Computed values

Experiment gives Ag0.5Au0.5 (alloy, Fm-3m) a formation enthalpy of -0.95 kcal/mol (solid solution). Calculations on AuAg in #166 with SCAN (remark: doubtful: it includes the strain energy of another functional's geometry) yield a formation enthalpy of -0.06 eV atom⁻¹.
Calculations on Sn4Se7S in #160 with DFT-PBE yield a formation enthalpy of -0.33 eV atom⁻¹.